Formula  Space group  Case  Method  Remark  Result
A-La2O3  -  interstitial K atom, in the lowest form on its migration path  PBEsol  not checked against measurements  relaxation volume (charge +1, Fermi level at the valence band top) 12.2 Å³; relaxation volume (charge +1, Fermi level at the conduction band bottom) 12.6 Å³
HfO2  Pca21  N on O's site next to Ti on Hf's site, in its lowest form at each charge  HSE06  not checked against measurements  relaxation volume (charge +3, Fermi level at the valence band top) 1.4 Å³; relaxation volume (charge +3, Fermi level at the conduction band bottom) 5.6 Å³; slope of the formation energy with tensile biaxial strain in the (001) plane (charge +3, Fermi level at the valence band top) -14 meV/%; slope of the formation energy with tensile strain under uniaxial stress along [100] (charge +3, Fermi level at the valence band top) -24 meV/%